trigonal CuPdAu<sub>7</sub> (space group P312) | revTPSS (remark: doubtful: it includes the strain energy of another functional's geometry) | mixing enthalpy with respect to P-31m Pd<sub>2</sub>Au<sub>7</sub> and P-31m Cu<sub>2</sub>Au<sub>7</sub> -5.962 meV per atom
Ga4NAs2Sb (space group I-42m), Ge substituting for N, 1 in 4 | PBEsol | substitution energy E<sub>sub</sub> 1.15 eV
MnFe3Co2 (space group Cmmm) | MEAM (force field) | volume per atom 11.6 A^3/atom
orthorhombic ordered Ba<sub>1.5</sub>Sr<sub>0.5</sub>ZrS<sub>2</sub>Te<sub>2</sub> (space group Amm2) | HSE06 | mixing enthalpy with respect to I4/mmm Ba<sub>2</sub>ZrS<sub>2</sub>Te<sub>2</sub> and I4/mmm Sr<sub>2</sub>ZrS<sub>2</sub>Te<sub>2</sub> 2.574 meV per atom
W (space group Pm-3n), V substituting for W (12-fold site), 1 in 32 | PBEsol | average DOS within approximately ±0.4 eV of the Fermi level 0.439 states/eV per atom
monoclinic Cu<sub>2</sub>ZnSiS<sub>3</sub>Te (space group Cm) | PET-OMAD-S+D3(BJ) (machine-learned potential) | compression modulus 83 GPa
orthorhombic BaSr<sub>2</sub>O<sub>3</sub> (space group Immm) | rigid-ion Morse (force field) (remark: without LO-TO splitting) | ω<sub>max</sub>(Γ) 410 cm-1
Pt3Pd5 (space group R-3m), neutral Pt vacancy, 32-atom cell, Pt-rich | PBEsol | E<sub>f</sub> 1.61 eV